Relaxed structures from a DFT study of a neutral Bi atom on Ge's site in H-covered Ge(111)

They can include metastable forms and reference structures, such as a clean host or a free molecule. Learned potentials proposed many of the starting structures, and made any amorphous part.

A slab (BiGe107H18, net moment 1 μB), relaxed in r2SCAN+rVV10 with the first 27 atoms held:
126
Lattice="12.0007 0 0 -6.0004 10.3929 0 0 0 32.5" pbc="T T F"
H 0 2.309 6
H 4 2.309 6
H 8.001 2.309 6
H -2 5.774 6
H 2 5.774 6
H 6 5.774 6
H -4 9.238 6
H 0 9.238 6
H 4 9.238 6
Ge 0 2.309 7.54
Ge 4 2.309 7.54
Ge 8.001 2.309 7.54
Ge -2 5.774 7.54
Ge 2 5.774 7.54
Ge 6 5.774 7.54
Ge -4 9.238 7.54
Ge 0 9.238 7.54
Ge 4 9.238 7.54
Ge 2 1.155 8.357
Ge 6 1.155 8.357
Ge 10.001 1.155 8.357
Ge 0 4.619 8.357
Ge 4 4.619 8.357
Ge 8.001 4.619 8.357
Ge -2 8.083 8.357
Ge 2 8.083 8.357
Ge 6 8.083 8.357
Ge 2.002 1.153 10.795
Ge 6.004 1.154 10.793
Ge 10.004 1.153 10.796
Ge 0.002 4.617 10.795
Ge 4.002 4.618 10.795
Ge 8.004 4.618 10.796
Ge -1.997 8.081 10.794
Ge 2.003 8.081 10.795
Ge 6.003 8.082 10.796
Ge -1.996 3.462 11.613
Ge 2.004 3.462 11.612
Ge 6.004 3.462 11.609
Ge -3.995 6.927 11.615
Ge 0.004 6.926 11.612
Ge 4.004 6.926 11.613
Ge -5.995 10.39 11.615
Ge -1.995 10.391 11.607
Ge 2.004 10.39 11.61
Ge -1.993 3.46 14.062
Ge 2.006 3.46 14.06
Ge 6.006 3.459 14.056
Ge -3.992 6.926 14.064
Ge 0.006 6.924 14.061
Ge 4.006 6.924 14.061
Ge -5.991 10.389 14.065
Ge -1.991 10.39 14.053
Ge 2.006 10.389 14.056
Ge 0.008 2.305 14.882
Ge 4.008 2.304 14.874
Ge 8.007 2.304 14.874
Ge -1.991 5.768 14.882
Ge 2.007 5.768 14.88
Ge 6.009 5.766 14.874
Ge -3.984 9.237 14.881
Ge 0.007 9.234 14.875
Ge 4.006 9.234 14.875
Ge 0.009 2.305 17.333
Ge 4.01 2.302 17.322
Ge 8.007 2.301 17.322
Ge -1.989 5.765 17.333
Ge 2.008 5.766 17.329
Ge 6.011 5.763 17.321
Ge -3.975 9.24 17.333
Ge 0.009 9.232 17.323
Ge 4.007 9.235 17.322
Ge 6.01 1.147 18.144
Ge 10.008 1.15 18.144
Ge 4.011 4.607 18.14
Ge 8.012 4.607 18.144
Ge 2.008 8.077 18.141
Ge 6.018 8.079 18.112
Ge 2.012 1.158 18.158
Ge 0.012 4.612 18.158
Ge -1.979 8.071 18.159
Ge 6.032 8.085 20.549
Ge 6.01 1.144 20.593
Ge 10.007 1.15 20.592
Ge 2.016 1.165 20.614
Ge 0.009 4.608 20.61
Ge 4.018 4.609 20.587
Ge 8.013 4.603 20.592
Ge -1.968 8.065 20.614
Ge 2.013 8.08 20.588
Ge -1.99 3.452 21.431
Ge 2.017 3.485 21.447
Ge 6.013 3.452 21.415
Ge -3.99 6.917 21.39
Ge 4.027 6.927 21.358
Ge -5.99 10.381 21.389
Ge -1.989 10.381 21.414
Ge 2.01 10.384 21.414
Ge 0.042 6.906 21.451
Ge 4.056 6.943 23.773
Ge 7.987 6.911 23.82
Ge 5.996 10.359 23.819
Ge 1.996 3.421 23.899
Ge 6.002 3.443 23.858
Ge -1.988 3.453 23.877
Ge -0.015 6.912 23.903
Ge -2 10.37 23.85
Ge 1.998 10.378 23.856
Ge -0.001 2.249 24.635
Ge 4.007 2.275 24.642
Ge 8.008 2.295 24.642
Ge -2.034 5.775 24.633
Ge 5.993 5.762 24.612
Ge -4.009 9.212 24.616
Ge -0.006 9.227 24.641
Ge 4.002 9.212 24.613
Bi 1.834 5.65 25.471
H 0.006 2.193 26.174
H 4.026 2.269 26.185
H 8.001 2.286 26.184
H -2.078 5.803 26.173
H 5.984 5.793 26.154
H -4.014 9.207 26.158
H 0.002 9.247 26.184
H 4.025 9.185 26.155
H 0.387 4.802 26.291

A slab (BiGe107H18), relaxed in r2SCAN+rVV10 with the first 27 atoms held:
126
Lattice="12.0007 0 0 -6.0004 10.3929 0 0 0 32.5" pbc="T T F"
H 0 2.309 6
H 4 2.309 6
H 8.001 2.309 6
H -2 5.774 6
H 2 5.774 6
H 6 5.774 6
H -4 9.238 6
H 0 9.238 6
H 4 9.238 6
Ge 0 2.309 7.54
Ge 4 2.309 7.54
Ge 8.001 2.309 7.54
Ge -2 5.774 7.54
Ge 2 5.774 7.54
Ge 6 5.774 7.54
Ge -4 9.238 7.54
Ge 0 9.238 7.54
Ge 4 9.238 7.54
Ge 2 1.155 8.357
Ge 6 1.155 8.357
Ge 10.001 1.155 8.357
Ge 0 4.619 8.357
Ge 4 4.619 8.357
Ge 8.001 4.619 8.357
Ge -2 8.083 8.357
Ge 2 8.083 8.357
Ge 6 8.083 8.357
Ge 1.997 1.157 10.796
Ge 5.997 1.157 10.795
Ge 9.998 1.156 10.796
Ge -0.003 4.621 10.796
Ge 3.997 4.621 10.796
Ge 7.997 4.619 10.792
Ge -2.002 8.086 10.793
Ge 1.998 8.085 10.796
Ge 5.999 8.085 10.795
Ge -0.001 0 11.614
Ge 3.999 0.001 11.612
Ge 7.999 0.001 11.615
Ge 1.998 3.466 11.614
Ge 5.999 3.465 11.612
Ge 9.999 3.465 11.613
Ge -3.998 6.928 11.604
Ge -0.001 6.93 11.613
Ge 4 6.93 11.614
Ge 7.998 6.931 14.048
Ge -0.002 0.001 14.064
Ge 3.996 0.002 14.061
Ge 7.997 0.002 14.066
Ge 1.997 3.467 14.064
Ge 5.997 3.468 14.061
Ge 9.997 3.467 14.063
Ge -0.004 6.931 14.063
Ge 3.999 6.93 14.064
Ge -0.003 2.31 14.882
Ge 3.999 2.31 14.879
Ge 7.998 2.313 14.882
Ge -2.005 5.777 14.879
Ge 1.998 5.776 14.882
Ge 6.006 5.777 14.876
Ge -4 9.233 14.876
Ge -0.004 9.239 14.882
Ge 3.999 9.239 14.884
Ge -0.008 2.314 17.333
Ge 3.99 2.316 17.328
Ge 7.991 2.318 17.334
Ge -2.011 5.781 17.331
Ge 1.993 5.779 17.333
Ge 5.998 5.786 17.325
Ge -4.012 9.234 17.325
Ge -0.012 9.243 17.334
Ge 3.993 9.243 17.335
Ge 1.997 1.151 18.136
Ge 5.992 1.16 18.148
Ge 9.993 1.159 18.149
Ge -0.008 4.624 18.143
Ge 4.002 4.624 18.136
Ge 1.992 8.088 18.149
Ge 7.994 4.625 18.157
Ge -2.008 8.087 18.157
Ge 5.996 8.086 18.154
Ge 1.986 1.147 20.583
Ge 5.989 1.162 20.599
Ge 9.979 1.162 20.599
Ge -0.027 4.635 20.592
Ge 4.001 4.636 20.584
Ge 7.989 4.627 20.612
Ge -2.013 8.09 20.612
Ge 1.983 8.099 20.599
Ge 5.991 8.089 20.607
Ge 1.994 3.468 21.331
Ge 3.99 0.014 21.423
Ge 7.985 0.009 21.435
Ge 11.982 0.014 21.416
Ge 5.983 3.467 21.423
Ge 9.992 3.464 21.432
Ge -0.004 6.937 21.431
Ge 3.979 6.939 21.416
Ge 7.99 6.935 21.439
Ge 7.982 0.012 23.88
Ge 6.005 3.486 23.866
Ge 9.948 3.474 23.875
Ge 7.993 6.934 23.884
Ge -0.034 6.971 23.875
Ge 4.016 6.972 23.855
Ge -2.016 10.38 23.866
Ge 5.971 10.358 23.855
Bi 1.937 3.501 24.102
Ge 7.974 2.323 24.661
Ge -2.001 5.776 24.676
Ge 5.988 5.787 24.67
Ge -4.017 9.243 24.671
Ge 3.989 9.245 24.653
Ge -0.024 9.256 24.661
Ge -0.276 2.136 24.839
Ge 4.193 2.199 24.801
Ge 2.012 6.101 24.839
H 7.969 2.339 26.203
H -2.002 5.776 26.219
H 5.967 5.785 26.213
H 4.006 9.235 26.195
H -4.026 9.263 26.213
H -0.04 9.252 26.203
H 4.254 2.164 26.339
H -0.461 2.044 26.367
H 2 6.306 26.368

A slab (BiGe107H18), relaxed in r2SCAN+rVV10 with the first 27 atoms held:
126
Lattice="12.0007 0 0 -6.0004 10.3929 0 0 0 32.5" pbc="T T F"
H 0 2.309 6
H 4 2.309 6
H 8.001 2.309 6
H -2 5.774 6
H 2 5.774 6
H 6 5.774 6
H -4 9.238 6
H 0 9.238 6
H 4 9.238 6
Ge 0 2.309 7.54
Ge 4 2.309 7.54
Ge 8.001 2.309 7.54
Ge -2 5.774 7.54
Ge 2 5.774 7.54
Ge 6 5.774 7.54
Ge -4 9.238 7.54
Ge 0 9.238 7.54
Ge 4 9.238 7.54
Ge 2 1.155 8.357
Ge 6 1.155 8.357
Ge 10.001 1.155 8.357
Ge 0 4.619 8.357
Ge 4 4.619 8.357
Ge 8.001 4.619 8.357
Ge -2 8.083 8.357
Ge 2 8.083 8.357
Ge 6 8.083 8.357
Ge 1.996 1.158 10.797
Ge 5.996 1.158 10.795
Ge 9.997 1.156 10.797
Ge -0.005 4.622 10.797
Ge 3.996 4.622 10.797
Ge 7.995 4.617 10.792
Ge -2.001 8.089 10.792
Ge 1.998 8.086 10.797
Ge 5.997 8.085 10.794
Ge 3.999 0.003 11.615
Ge 7.997 0.002 11.616
Ge 11.999 0 11.615
Ge 1.997 3.467 11.617
Ge 5.997 3.465 11.615
Ge 9.997 3.464 11.615
Ge -3.997 6.927 11.596
Ge -0.002 6.932 11.615
Ge 3.999 6.931 11.615
Ge 7.99 6.935 14.036
Ge 3.989 0.007 14.065
Ge 7.99 0.007 14.067
Ge 11.991 0.004 14.065
Ge 1.988 3.472 14.069
Ge 5.989 3.471 14.065
Ge 9.989 3.471 14.065
Ge -0.012 6.936 14.065
Ge 3.992 6.936 14.065
Ge -0.011 2.314 14.886
Ge 3.99 2.316 14.885
Ge 7.99 2.316 14.887
Ge -2.016 5.783 14.875
Ge 1.991 5.781 14.886
Ge 6.003 5.784 14.87
Ge -4.008 9.232 14.87
Ge -0.01 9.244 14.887
Ge 3.991 9.244 14.886
Ge -0.022 2.313 17.341
Ge 3.992 2.315 17.34
Ge 7.984 2.324 17.341
Ge -2.025 5.789 17.33
Ge 1.986 5.792 17.341
Ge 5.998 5.796 17.319
Ge -4.02 9.23 17.319
Ge -0.02 9.246 17.341
Ge 3.984 9.248 17.341
Ge 1.987 1.146 18.125
Ge -0.02 4.631 18.138
Ge 4.001 4.636 18.125
Ge 5.99 1.161 18.163
Ge 9.981 1.163 18.165
Ge 7.985 4.63 18.17
Ge -2.017 8.092 18.17
Ge 1.984 8.097 18.165
Ge 5.983 8.094 18.168
Ge 1.954 0.994 20.555
Ge 5.968 1.174 20.613
Ge 9.969 1.169 20.614
Ge 7.97 4.636 20.626
Ge -0.192 4.73 20.569
Ge 4.116 4.741 20.555
Ge -2.029 8.103 20.626
Ge 1.973 8.104 20.615
Ge 5.973 8.1 20.621
Ge 7.97 0.018 21.443
Ge 7.974 6.944 21.446
Ge 3.988 0.001 21.452
Ge 5.994 3.475 21.452
Ge 9.942 3.468 21.463
Ge -0.032 6.979 21.463
Ge 3.983 6.976 21.455
Ge 5.951 10.385 21.455
Bi 1.973 3.481 21.617
Ge 3.953 0.032 23.898
Ge 7.963 0.022 23.886
Ge 11.973 0.023 23.901
Ge 5.95 3.49 23.898
Ge 9.959 3.488 23.91
Ge 3.967 6.942 23.901
Ge -0.041 6.954 23.91
Ge 7.964 6.95 23.888
Ge 1.937 3.501 24.376
Ge 7.952 2.33 24.679
Ge -2.041 5.798 24.69
Ge 5.971 5.795 24.687
Ge -4.033 9.254 24.687
Ge -0.041 9.271 24.679
Ge 3.966 9.258 24.67
Ge -0.126 2.281 24.835
Ge 4.019 2.299 24.812
Ge 1.962 5.898 24.835
H 7.939 2.326 26.222
H -2.046 5.801 26.233
H 5.966 5.794 26.23
H -4.034 9.259 26.23
H -0.044 9.284 26.222
H 3.966 9.259 26.213
H 4.225 2.181 26.337
H -0.366 2.15 26.355
H 1.956 6.172 26.355

A slab (BiGe107H18), relaxed in r2SCAN+rVV10 with the first 27 atoms held:
126
Lattice="12.0007 0 0 -6.0004 10.3929 0 0 0 32.5" pbc="T T F"
H 0 2.309 6
H 4 2.309 6
H 8.001 2.309 6
H -2 5.774 6
H 2 5.774 6
H 6 5.774 6
H -4 9.238 6
H 0 9.238 6
H 4 9.238 6
Ge 0 2.309 7.54
Ge 4 2.309 7.54
Ge 8.001 2.309 7.54
Ge -2 5.774 7.54
Ge 2 5.774 7.54
Ge 6 5.774 7.54
Ge -4 9.238 7.54
Ge 0 9.238 7.54
Ge 4 9.238 7.54
Ge 2 1.155 8.357
Ge 6 1.155 8.357
Ge 10.001 1.155 8.357
Ge 0 4.619 8.357
Ge 4 4.619 8.357
Ge 8.001 4.619 8.357
Ge -2 8.083 8.357
Ge 2 8.083 8.357
Ge 6 8.083 8.357
Ge 1.996 1.156 10.797
Ge 5.996 1.157 10.799
Ge 9.997 1.155 10.797
Ge -0.004 4.621 10.798
Ge 3.997 4.622 10.797
Ge 7.997 4.621 10.796
Ge -2.003 8.086 10.796
Ge 1.998 8.086 10.797
Ge 5.998 8.085 10.785
Ge 3.997 0.001 11.619
Ge 7.998 0.002 11.619
Ge 1.998 3.465 11.616
Ge 5.998 3.467 11.619
Ge 9.997 3.464 11.617
Ge -0.002 6.931 11.617
Ge 4.005 6.934 11.607
Ge 7.995 6.932 11.608
Ge 5.998 10.386 11.607
Ge 3.989 0.004 14.071
Ge 7.99 0.006 14.072
Ge 1.992 3.469 14.067
Ge 5.991 3.472 14.071
Ge 9.992 3.466 14.068
Ge -0.006 6.935 14.068
Ge 4.006 6.945 14.054
Ge 7.984 6.938 14.056
Ge 5.989 10.38 14.054
Ge -0.004 2.292 14.859
Ge 3.994 2.313 14.889
Ge 7.993 2.314 14.89
Ge -2.017 5.783 14.864
Ge 2.014 5.785 14.859
Ge 5.996 5.778 14.894
Ge -4.007 9.24 14.894
Ge -0.008 9.242 14.89
Ge 3.992 9.243 14.895
Ge -0.02 2.277 17.301
Ge 3.984 2.319 17.342
Ge 7.973 2.321 17.344
Ge -2.055 5.805 17.307
Ge 2.018 5.808 17.301
Ge -0.024 9.256 17.344
Ge 5.982 5.786 17.351
Ge -4.02 9.248 17.351
Ge 3.98 9.25 17.353
Ge -0.012 4.626 17.928
Ge 1.988 1.168 18.172
Ge 5.98 1.166 18.181
Ge 9.971 1.171 18.174
Ge 3.982 4.622 18.172
Ge 7.982 4.622 18.178
Ge -2.012 8.097 18.178
Ge 1.971 8.101 18.173
Ge 5.981 8.094 18.178
Ge 1.983 1.138 20.632
Ge 9.962 1.135 20.632
Ge 5.975 1.169 20.637
Bi -0.025 4.633 20.643
Ge 4.006 4.641 20.632
Ge 7.943 4.64 20.638
Ge -2.047 8.122 20.638
Ge 1.997 8.126 20.632
Ge 5.975 8.098 20.631
Ge 3.981 0.017 21.471
Ge 7.973 0.016 21.473
Ge 11.975 0.01 21.466
Ge 5.976 3.472 21.471
Ge 3.979 6.945 21.466
Ge 7.976 6.943 21.468
Ge 2.167 3.368 21.575
Ge 9.796 3.361 21.573
Ge -0.013 7.156 21.572
Ge 3.966 0.026 23.919
Ge 7.962 0.022 23.921
Ge 11.964 0.013 23.907
Ge 5.96 3.48 23.919
Ge 3.97 6.953 23.907
Ge 7.957 6.953 23.909
Ge 1.979 3.476 23.998
Ge 9.929 3.466 23.999
Ge -0.037 6.989 23.999
Ge -0.042 2.311 24.719
Ge -2.05 5.802 24.711
Ge 1.978 5.809 24.719
Ge 5.965 5.791 24.698
Ge -4.033 9.259 24.698
Ge 3.965 9.258 24.702
Ge 3.985 2.318 24.757
Ge 7.929 2.309 24.767
Ge -0.035 9.3 24.766
H 5.962 5.803 26.241
H -4.045 9.256 26.241
H 3.974 9.253 26.245
H -0.043 2.288 26.263
H 4.042 2.285 26.299
H 7.851 2.27 26.308
H -2.06 5.808 26.254
H 1.997 5.821 26.263
H -0.041 9.386 26.308

A slab (BiGe107H18), relaxed in r2SCAN+rVV10 with the first 27 atoms held:
126
Lattice="12.0007 0 0 -6.0004 10.3929 0 0 0 32.5" pbc="T T F"
H 0 2.309 6
H 4 2.309 6
H 8.001 2.309 6
H -2 5.774 6
H 2 5.774 6
H 6 5.774 6
H -4 9.238 6
H 0 9.238 6
H 4 9.238 6
Ge 0 2.309 7.54
Ge 4 2.309 7.54
Ge 8.001 2.309 7.54
Ge -2 5.774 7.54
Ge 2 5.774 7.54
Ge 6 5.774 7.54
Ge -4 9.238 7.54
Ge 0 9.238 7.54
Ge 4 9.238 7.54
Ge 2 1.155 8.357
Ge 6 1.155 8.357
Ge 10.001 1.155 8.357
Ge 0 4.619 8.357
Ge 4 4.619 8.357
Ge 8.001 4.619 8.357
Ge -2 8.083 8.357
Ge 2 8.083 8.357
Ge 6 8.083 8.357
Ge 1.991 1.121 10.784
Ge 5.995 1.158 10.8
Ge 9.984 1.16 10.801
Ge -0.038 4.641 10.786
Ge 4.025 4.644 10.784
Ge 7.993 4.627 10.803
Ge -2.011 8.085 10.803
Ge 1.987 8.095 10.801
Ge 5.992 8.088 10.805
Ge 1.998 3.465 11.428
Ge 4.002 0.002 11.632
Ge 7.991 0.005 11.641
Ge 11.979 0.007 11.635
Ge 5.999 3.462 11.632
Ge 9.989 3.462 11.637
Ge -0.004 6.94 11.637
Ge 3.983 6.944 11.635
Ge 7.991 6.934 11.638
Ge 7.982 0.011 14.098
Bi 1.992 3.469 14.126
Ge 6.021 3.487 14.091
Ge 9.948 3.486 14.095
Ge 7.982 6.939 14.094
Ge -0.045 6.963 14.095
Ge 4.01 6.97 14.093
Ge -2.01 10.364 14.091
Ge 5.969 10.364 14.093
Ge 7.987 2.313 14.936
Ge -2.018 5.784 14.936
Ge 5.988 5.787 14.935
Ge -4.018 9.242 14.935
Ge -0.01 9.248 14.936
Ge 3.98 9.25 14.937
Ge -0.2 2.2 15.02
Ge 4.193 2.198 15.029
Ge 1.995 6.002 15.02
Ge -0.059 2.313 17.45
Ge 7.968 2.325 17.394
Ge -2.04 5.797 17.388
Ge 1.968 5.823 17.45
Ge 5.974 5.796 17.388
Ge -4.033 9.25 17.388
Ge -0.029 9.258 17.394
Ge 3.968 9.256 17.394
Ge 3.987 2.317 17.452
Ge 1.966 1.16 18.22
Ge -0.042 4.643 18.215
Ge 3.979 4.646 18.22
Ge 7.97 4.633 18.215
Ge -2.028 8.103 18.215
Ge 5.969 8.101 18.217
Ge 5.99 1.161 18.254
Ge 9.948 1.157 18.257
Ge 1.971 8.128 18.257
Ge 1.964 1.169 20.675
Ge 5.978 1.167 20.703
Ge 9.952 1.166 20.704
Ge -0.035 4.639 20.67
Ge 3.97 4.642 20.675
Ge 7.967 4.639 20.669
Ge -2.034 8.102 20.669
Ge 1.966 8.12 20.704
Ge 5.966 8.103 20.672
Ge 3.968 0.015 21.497
Ge 11.966 0.015 21.5
Ge 1.969 3.482 21.483
Ge 5.971 3.484 21.497
Ge 9.967 3.484 21.494
Ge -0.034 6.948 21.494
Ge 7.968 6.947 21.489
Ge 3.97 6.95 21.5
Ge 7.967 0.019 21.554
Ge 3.96 0.019 23.939
Ge 11.961 0.02 23.942
Ge 1.963 3.486 23.926
Ge 5.964 3.49 23.939
Ge 9.963 3.488 23.936
Ge -0.04 6.949 23.936
Ge 7.963 6.95 23.932
Ge 3.963 6.953 23.942
Ge 7.959 0.024 23.991
Ge -0.034 2.332 24.715
Ge 3.964 2.33 24.713
Ge 7.965 2.343 24.739
Ge -2.037 5.795 24.721
Ge 1.963 5.792 24.715
Ge 5.966 5.797 24.722
Ge -4.038 9.256 24.722
Ge -0.047 9.251 24.739
Ge 3.969 9.256 24.742
H -0.03 2.339 26.258
H 3.956 2.335 26.256
H 7.966 2.38 26.281
H -2.043 5.798 26.264
H 1.959 5.785 26.258
H 5.972 5.801 26.265
H -4.038 9.249 26.265
H -0.079 9.232 26.281
H 3.991 9.243 26.284

A slab (BiGe107H17), relaxed in r2SCAN+rVV10 with the first 27 atoms held:
125
Lattice="12.0007 0 0 -6.0004 10.3929 0 0 0 32.5" pbc="T T F"
H 0 2.309 6
H 4 2.309 6
H 8.001 2.309 6
H -2 5.774 6
H 2 5.774 6
H 6 5.774 6
H -4 9.238 6
H 0 9.238 6
H 4 9.238 6
Ge 0 2.309 7.54
Ge 4 2.309 7.54
Ge 8.001 2.309 7.54
Ge -2 5.774 7.54
Ge 2 5.774 7.54
Ge 6 5.774 7.54
Ge -4 9.238 7.54
Ge 0 9.238 7.54
Ge 4 9.238 7.54
Ge 2 1.155 8.357
Ge 6 1.155 8.357
Ge 10.001 1.155 8.357
Ge 0 4.619 8.357
Ge 4 4.619 8.357
Ge 8.001 4.619 8.357
Ge -2 8.083 8.357
Ge 2 8.083 8.357
Ge 6 8.083 8.357
Ge 2.003 1.153 10.795
Ge 6.003 1.153 10.795
Ge 10.004 1.153 10.795
Ge 0.003 4.617 10.795
Ge 4.003 4.617 10.795
Ge 8.003 4.618 10.795
Ge -1.997 8.082 10.795
Ge 2.003 8.082 10.795
Ge 6.003 8.082 10.795
Ge -1.996 3.462 11.611
Ge 2.005 3.462 11.612
Ge 6.005 3.462 11.611
Ge -3.996 6.926 11.613
Ge 0.005 6.926 11.612
Ge 4.005 6.926 11.612
Ge -5.995 10.39 11.613
Ge -1.996 10.39 11.612
Ge 2.005 10.39 11.611
Ge -1.993 3.46 14.059
Ge 2.007 3.46 14.06
Ge 6.008 3.46 14.059
Ge -3.993 6.925 14.061
Ge 0.007 6.924 14.06
Ge 4.008 6.924 14.06
Ge -5.992 10.388 14.061
Ge -1.993 10.388 14.06
Ge 2.007 10.389 14.059
Ge 0.009 2.304 14.877
Ge 4.009 2.304 14.876
Ge 8.009 2.304 14.875
Ge -1.991 5.769 14.877
Ge 2.009 5.769 14.877
Ge 6.009 5.769 14.877
Ge -3.991 9.233 14.881
Ge 0.009 9.233 14.877
Ge 4.009 9.233 14.877
Ge 0.011 2.303 17.326
Ge 4.012 2.303 17.325
Ge 8.012 2.303 17.324
Ge -1.989 5.767 17.326
Ge 2.012 5.767 17.326
Ge 6.013 5.767 17.325
Ge -3.989 9.232 17.331
Ge 0.012 9.232 17.326
Ge 4.012 9.232 17.326
Ge 2.013 1.15 18.145
Ge 6.014 1.148 18.143
Ge 10.013 1.148 18.143
Ge 0.013 4.611 18.143
Ge 4.014 4.611 18.142
Ge 8.014 4.61 18.143
Ge -1.985 8.075 18.145
Ge 2.013 8.076 18.143
Ge 6.012 8.075 18.145
Ge 6.017 1.146 20.59
Ge 10.015 1.146 20.59
Ge 2.016 1.151 20.594
Ge 0.013 4.608 20.591
Ge 4.02 4.608 20.59
Ge 8.016 4.609 20.59
Ge -1.979 8.071 20.594
Ge 2.016 8.078 20.591
Ge 6.012 8.071 20.594
Ge -1.984 3.453 21.412
Ge 2.018 3.465 21.411
Ge 6.02 3.453 21.412
Ge -3.983 6.919 21.404
Ge 0.027 6.913 21.411
Ge 4.008 6.913 21.411
Ge -5.983 10.383 21.402
Ge -1.983 10.383 21.404
Ge 2.017 10.385 21.412
Ge -3.981 6.918 23.841
Ge -5.978 10.38 23.839
Ge -1.981 10.381 23.841
Ge 2.019 3.434 23.852
Ge -1.979 3.454 23.854
Ge 6.017 3.455 23.854
Ge 0.003 6.927 23.851
Ge 4.036 6.928 23.852
Ge 2.02 10.38 23.854
Ge 0.022 2.284 24.624
Ge 4.019 2.286 24.626
Ge 8.021 2.298 24.633
Ge -1.989 5.769 24.626
Ge 6.03 5.77 24.626
Ge -3.979 9.226 24.625
Ge 0.01 9.231 24.626
Ge 4.033 9.232 24.623
Bi 2.02 5.762 25.241
H 0.028 2.284 26.167
H 4.018 2.285 26.169
H 8.024 2.296 26.176
H -1.984 5.771 26.169
H 6.029 5.771 26.169
H -3.977 9.225 26.168
H 0.011 9.225 26.169
H 4.037 9.227 26.167
